compound	symmetry	system	method	remark	result	measured
CaF2	I4/mmm, no. 139	neutral F vacancy (V(F)), under +1% of biaxial strain in the (001) plane, 24-atom cell	PBE	-	mean outward shift of the defect site's first shell of neighbours 0.021 Å; largest shift of a host atom 0.032 Å	-
Al2CO(11-20) surface	R3m, no. 160	9.7 Å film	PBE	-	ionization potential 4.86 eV	-
Hf2NiPtSn2	R3m, no. 160	-	PBEsol	without LO-TO splitting	highest zone-center phonon 234 cm-1	-
AgCd	Pm-3m, no. 221	-	PW91	-	density of states within about 0.2 eV of the Fermi level 0.249 states/eV per atom; mean Fermi velocity 15.35 10⁵ m/s	-
hexagonal GeMnNi	-	Au replacing Ni (Au(Ni)), 25% Au	AM05	-	density of states within about 0.4 eV of the Fermi level 0.644 states/eV per atom; spin polarisation near the Fermi level -17.18 %; net spin moment of the cell 12.4 μB; largest spin moment on one atom 3.527 μB	-
AgAlCo	P3m1, no. 156	-	MACE-MPA-0 (machine-learned potential)	without LO-TO splitting	highest zone-center phonon 235 cm-1	-
GeSiO4	P-421m	(100) surface, 8.7 Å film	HSE06@PBE	-	ionization potential 9.78 eV	-
Ru2CoAl3	Cmmm	-	PBEsol	-	volume 12.6 Å³/atom	-
CoFe2MnNi2	P2/m, no. 10	-	PBE	-	density of states within about 0.2 eV of the Fermi level 0.698 states/eV per atom; spin polarisation near the Fermi level -43.98 %; largest spin moment on one atom 3.204 μB	-
WMoTe4	Pmn21	sheet, 2 layers	rev-vdW-DF2	-	density of states within about 0.2 eV of the Fermi level 0.191 states/eV per atom	-
corundum-type In2O3	R-3c	-	PBEsol	-	computed smallest direct gap 1.204 eV	In2O3 (bixbyite, Ia-3): band gap 2.9 eV
ScP	P63/mmc	(11-20) surface, 3.7 Å film	PBE	-	ionization potential 5.10 eV	-
C2HfZr	P4/mmm, no. 123	neutral C vacancy (V(C)) (next to 2 Hf and 4 Zr), 32-atom cell	PBE	-	mean outward shift of the defect site's first shell of neighbours 0.079 Å; largest shift of a host atom 0.091 Å	-
Se	P3121, no. 152	-	PBE+D2	-	computed widest gap near the Fermi level 0.432 eV; computed gap between filled and empty levels 0.432 eV	band gap 1.8 eV (298 K)
monoclinic O2Zr(010) surface	P21/c, no. 14	10.5 Å film	PBE	-	electron affinity 1.68 eV	O2Zr (phase not stated): electron affinity 2.4 eV
C4Si3Sn	Cm, no. 8	-	LDA	doubtful: it includes the strain energy of another functional's geometry	formation energy 0.71 eV/atom	-
AlIn2N3	-	(100)-cut slab, about 10 Å thick (on the ordered crystal's own axes)	HSE06@PBE	-	computed smallest direct gap 1.789 eV	-
NdMn6Si6	P6/mmm	-	MACE-MPA-0 (machine-learned potential)	-	elastic constant C44 86.38 GPa; highest zone-centre vibration of the computed cell 457.9 cm⁻¹; Poisson's ratio (Hill average) 0.244; longitudinal speed of sound in a polycrystal 6.138 km/s; transverse speed of sound in a polycrystal 3.573 km/s; elastic Debye temperature 495.0 K	-
B1 CdO	-	neutral Cu at an interstitial site (Cu(i)), 32-atom cell	PBE	-	largest shift of a host atom 0.387 Å	-
Al5In2(11-20) surface	R-3m, no. 166	6.2 Å film	optB88-vdW	doubtful	density of states within about 0.2 eV of the Fermi level 0.402 states/eV per atom	-
SnGeSi4	Imm2	(010) surface, 8.0 Å film, hydrogen-capped	HSE06@PBE	-	computed smallest direct gap 1.508 eV	-
GeLi2O3	Cmc21, no. 36	Al replacing Ge (Al(Ge)), 1 in 6	PET-OMat-S (machine-learned potential)	-	substitution energy -1.18 eV	-
CaMg2Sb2(0001) surface	P-3m1, no. 164	22.4 Å film	PBEsol	-	mean distance to the nearest neighbour 2.895 Å; distance between the film's outermost nuclei 19.95 Å; shortest distance between two atoms 2.751 Å	-
In3MgPt2	R3m, no. 160	neutral Mg vacancy (V(Mg)), 24-atom cell	PBEsol	-	density of states within about 0.4 eV of the Fermi level 0.416 states/eV per atom	-
Cd3Hg2Se5(100) surface	I-4m2, no. 119	4.3 Å film	LDA	doubtful: it includes the strain energy of another functional's geometry	surface energy 0.37 J/m2	-
Te-I(0001) surface	-	14.0 Å film	BLYP	doubtful: it includes the strain energy of another functional's geometry	surface energy 0.43 J/m2	-
GeSb2SeTe3	R3m, no. 160	-	LAK	doubtful: it includes the strain energy of another functional's geometry	formation energy -0.03 eV/atom	-
NiAs-type BiPt	-	neutral interstitial Bi (Bi(i)), 32-atom cell, Pt-rich	LDA	doubtful	formation energy 3.83 eV	-
AlPt	-	(001)-cut slab, about 7 Å thick, with Ge for the outermost Al	r2SCAN	-	work function 4.67 eV	-
GeIrPd	P4/nmm, no. 129	-	rVV10	-	density of states within about 0.4 eV of the Fermi level 0.649 states/eV per atom	-
Mo2S5Ta2Te3	Cm, no. 8	In replacing Mo (In(Mo)) (12-fold site), 25% In	PBE+D3(BJ)	doubtful: the average over energy may be far from the value at the Fermi level itself, and can even change the other way	density of states within about 0.4 eV of the Fermi level 0.334 states/eV per atom	-
S2Si	P42/nmc, no. 137	2D form, 3 layers	RPBE+D3	-	electron effective mass 0.28 m_e	-